Computed values

gaseous PdH(acac)⁻, doublet, anion of: (acetylacetonato)hydridopalladium by ωB97X-D3(BJ) → center–ligand internuclear distance R(Pd–H) 1.607 Å, min. Pd-O distance (centre to ligand) 2.191 Å, max. central atom-ligand distance d(Pd-O) 2.322 Å, smallest ∠(H–Pd–O) 103 deg, ∠(H–Pd–O)_max 173 deg, θ_O-Pd-O 84 deg